DFT results

Calculations on the reaction Mo(HI)NI2* → MoNI2* + HI* on Mo/N-terminated β-Mo2N(001) with rev-vdW-DF2 (remark: this method puts whole depositions too far uphill) yield a reaction energy (each species adsorbed separately) of -0.29 eV.
Calculations on the reaction O-H* + (O)2Zr(NMe2)2* → (O)3Zr(NMe2)* + HNMe2 (later ligand exchange; following O-H* + Zr(NMe2)4 → O-Zr(NMe2)3* + HNMe2 and then O-H* + O-Zr(NMe2)3* → (O)2Zr(NMe2)2* + HNMe2; the grafted Zr is bonded to four O of the surface) on hydroxylated ZrO2 (monoclinic) (-111), 4.5 bridging OH/nm^2 (1.33 nm² surface cell) with rev-vdW-DF2//r2SCAN+rVV10 (remark: not checked against measurements; the initial surface has a lower form) yield a reaction energy (to the separated products, at the best site found) of 0.56 eV.
Calculations on the reaction GaCl3(g) → GaCl2* + Cl* (dissociative adsorption) at the two atoms of one dimer (bare Ge and bare Ge) on otherwise H-passivated Ge(001)-2×1 surface (2.56 nm² surface cell) with r2SCAN+rVV10 (remark: not checked against measurements) yield a reaction energy (from the separated reactants to the product, at the best site found) of -2.10 eV.
Calculations on WO2Cl2* → WOCl2* + O* on W(110) with r2SCAN+rVV10//rev-vdW-DF2 (remark: this method puts whole depositions too far uphill; a pose with a barely broken bond is lower) yield a reaction energy (each species adsorbed separately) of -0.80 eV.
With RPBE//rev-vdW-DF2, we obtain for CH3C* → CH3* + C* on Ir(211) (remark: not checked against measurements) a reaction energy (each species adsorbed separately) of 0.40 eV.
With optB88-vdW//rev-vdW-DF2, we obtain for the splitting of adsorbed MoO2Br into adsorbed MoOBr and one oxygen adatom on the silicon-terminated (10-11) plane of hexagonal MoSi2 (remark: this method puts whole depositions too far uphill) a reaction energy (each species adsorbed separately) of -0.08 eV.
Calculations on decomposition of adsorbed SiClCH3 to adsorbed CH3 and adsorbed SiCl on Ni/Si-terminated NiSi(111) with optB88-vdW//rev-vdW-DF2 (remark: not checked against measurements) yield a reaction energy (each species adsorbed separately) of -0.64 eV.
Calculations on the surface reaction BBB* → B2* + B* on the Si-terminated MnP-type RhSi(011) surface (axes b < a < c) with rev-vdW-DF2 (remark: not checked against measurements) yield a reaction energy (each species adsorbed separately) of 0.71 eV.
Calculations on the reaction MoO2Cl2 → MoO2Cl* + Cl* on bare ruthenium(0001) (1.01 nm² supercell) with r2SCAN+rVV10 (remark: not checked against measurements) yield a reaction energy (from the separated reactants to the adsorbed products, with the surface annealed) of -4.22 eV.
With r2SCAN+rVV10, we obtain for the reaction Si-O + HF → Si-F + H-O of one molecule with one Si-O bond in H-containing amorphous SiOCN (11 at.% H, simulated as Si40O40N18C10H14) (lowest identified by screening such bonds) (remark: this method missed its lab check on reaction energies; the glass is a bond-switching model) a reaction energy (from the free gas and the empty glass, negative if favourable) of -1.44 eV.
With RPBE//rev-vdW-DF2, we obtain for IrF3(ads) → IrF2(ads) + F(ads) on IrAl(110) with mixed Al/Ir termination (remark: this method puts whole depositions too far uphill) a reaction energy (each species adsorbed separately) of -0.04 eV.
Calculations on the reaction Al(CH3CH(CH2)CH3)(CH3O)* → Al(CH3O)* + CH3CH(CH2)CH3* on Al-terminated Al3Ta(110) with rev-vdW-DF2 (remark: this method puts whole depositions too far uphill) yield a reaction energy (each species adsorbed separately) of 0.87 eV.
Calculations on the reaction O2* → 2 O* on Rh(111) precovered with 1.9 acac per nm² (1.57 nm² cell, acac: acetylacetonate) with r2SCAN+rVV10//rev-vdW-DF2 (remark: not checked against measurements; the slab's lower magnetic state isn't used) yield a reaction energy (each species adsorbed separately) of -2.71 eV.
Calculations on the reaction O-H* + Hf(OtBu)4 → O-Hf(OtBu)3* + tBuOH (Hf(OtBu)4 = tetrakis(tert-butoxo)hafnium) at a full inhibitor layer of acetic acid (bound by AcOH + OH* → C2H3O2* + H2O; 3.4 per nm²), less one molecule per cell, on amorphous SiO2 with 4.1 OH/nm² (1.45 nm² supercell) with r2SCAN+rVV10 (remark: not checked against measurements; one patch of a glass that a learned potential made; the slab has a lower form) yield a reaction energy (from the separated reactants to the adsorbed products) of -1.43 eV.
Calculations on the reaction [C4H4N]* + MoCl5 → Cl* + [C4H4N]MoCl4 at a full inhibitor layer of pyrrole (bound by pyrrole + OH* → C4H4N* + H2O; 2.7 per nm²), less one molecule per cell, on amorphous Al2O3 with 7.2 OH/nm² (1.11 nm² supercell) with rev-vdW-DF2//r2SCAN+rVV10 (remark: not checked against measurements; one patch of a glass that a learned potential made; the slab has a lower form) yield a reaction energy (from the separated reactants to the separated products) of -0.13 eV.
With optB88-vdW//rev-vdW-DF2, we obtain for the reaction Si(CH3)(N(CH3)2)* → N(CH3)2* + SiCH3* on Mo(110) (remark: not checked against measurements) a reaction energy (each species adsorbed separately) of -0.52 eV.